Computed values

| crystal | case | functional | Ta-Ge distance [Å] | shortest Ta-Cl distance (center to ligand) [Å] | longest Ta-Cl distance (center to ligand) [Å] | smallest Cl-Ta-Cl angle [degrees] | largest Cl-Ta-Cl angle [degrees] | smallest Cl-Ta-Ge angle [degrees] |
|---|---|---|---|---|---|---|---|---|
| gaseous Ta(GeH3)Cl4⁻ | doublet, anion of: tetrachloro(germyl)tantalum | ωB97X-D3(BJ) | 2.613 | 2.331 | 2.403 | 90 | 178 | 89 |
| gaseous Ta(GeH3)Cl4 | name: tetrachloro(germyl)tantalum | ωB97X-D3(BJ) | 2.643 | 2.270 | 2.296 | 94 | 161 | 79 |